Computed values

Si2N2O (Cmc2_1, no. 36), point defect N_O, charge -1, Cs symmetry, atom: the defect's N, with 2 Si as neighbours by r²SCAN -> ∠(Si–N–Si) 139 deg